| compound | symmetry | functional | result |
|---|---|---|---|
| SrNi4B | No. 191 | r2SCAN | atomic volume 12.9 A^3/atom |
| Ca3InTe4 | No. 129 | r2SCAN | average surface energy of the equilibrium crystal shape 0.24 J/m²; percentage area of the main crystallographic form in the equilibrium habit 51 %; Wulff shape flatness 2.24; elongation of the Wulff shape 1; equilibrium crystal shape (ECS) sphericity Ψ 0.76; energy of formation of a 5 nm nanocrystal -1.448 eV atom⁻¹ |